At the r2SCAN meta-GGA level, AgNaSe4Y2 [P2/m, #10] shows an optical dielectric constant of 6.57.